When hexagonal sodium bismuthide [P63/mmc, no. 194] is calculated with DFT (r2SCAN), the volume is 30.7 Å³ per atom.
When Bi1 Cl12 Cs4 Nb1 [P-3m1, no. 164] is calculated with DFT (PBE), the volume is 37.1 Å³ per atom.
When Fe3 Mn2 [Fmmm, no. 69] (+2.4% uniaxial strain along [010]) is calculated with PET-OMat-S (machine-learned potential), the volume is 11.4 Å³ per atom.
We ran DFT-LDA on Ga3AlN4 [P-43m] (remark: doubtful: it includes the strain energy of another functional's geometry) and found that its heat of formation is -0.95 eV per atom.